DFT results

ZrTiTe₆ in P1̄ | rVV10 | density of electronic states g(E) within roughly 0.4 eV on either side of the Fermi level 0.386 states/eV per atom
Ta₃Cu₅ in P4/mmm, (001)-plane biaxial strain: +2.4%, cell clamped out of plane | r²SCAN | mean NN distance 2.655 Å | shortest Ta–neighbor distance in the first coordination shell 2.774 Å | maximum first-shell bond length around tantalum 2.834 Å
Sr₂CoPd₃Zn₄ in P4̄m2 | PBEsol+SOC | density of electronic states g(E) within roughly 0.2 eV on either side of the Fermi level 0.545 states/eV per atom | largest on-site spin moment 0.521 μB | magnitude of the largest atomic orbital magnetic moment 0.047 μB
KSnAs in P6₃mc | WC | electron effective mass m* 0.10 m_0
NpAsTe in P4/nmm, under uniaxial strain of +3% in the [001] direction, other dimensions fixed | GGA-PBEsol | calculated E_gap 0.00 eV
Nb3VPt8 in Immm | vdW-DF (remark: doubtful: it includes the strain energy of another functional's geometry) | formation enthalpy -0.60 eV/atom
CuGe2SSe2 in P3m1 | GGA-PBEsol | crystal density 6.007 g/cm^3 | mean NN distance 2.600 Å | a 3.736 Å | c-axis length 18.24 Å | mean distance between the copper site and the 6 closest atoms 2.556 Å
SrNbPSe₂ in P4/mmm | r²SCAN | crystal density 4.864 g/cm^3 | mean NN distance 2.689 Å | a 5.118 Å | c-axis length 4.816 Å | mean distance between the selenium site and the 2 closest atoms 2.559 Å
InGa4P3Sb2 in Imm2, +0.8% uniaxial strain along [001] | r²SCAN | calculated E_gap 0.30 eV
SrCuSe₂ in Cmcm, using the SrCuS₂ cell parameters | HSE | calculated E_gap 0.00 eV
Ca3PbSn2O9 in P-3m1 | r²SCAN | electron effective mass m* 0.19 m_0
NiTi₂S₄ in C2/m, pressure: 2 GPa | GGA-PBEsol | volume 15.0 A^3/atom